Simulation summary

low-cristobalite SiO<sub>2</sub>(101) carrying 4.9 single silanol (≡Si–OH) sites per nm², etch step (*NH)SiF2(CH3) + HF(g) + NH3(g) → *NH2 + NH3(g) + SiF3(CH3)(g) (HF breaking the last Si-N back bond, with NH3 as the proton's relay), 1.63 nm² surface cell by r2SCAN+rVV10 (remark: a proton is already shared or passed in the adsorbed state) => ZPE correction to the activation energy from the adsorbed state -0.08 eV, zero-point energy correction to the co-adsorption energy of the two reactant molecules 0.23 eV
monoclinic HfO<sub>2</sub>, hydrogen–tantalum complex (H<sub>i</sub>–Ta<sub>Hf</sub>), total spin moment of 1 μB in the -1 charge state and 2 μB in the -2 charge state, with a metastable structure in the -1 charge state by DD-r2SCAN (remark: the pair isn't bound at some charges; the host also self-traps holes; such values missed their lab check) => vertical emission energy for radiative capture of a hole by the defect in charge state -2 4.78 eV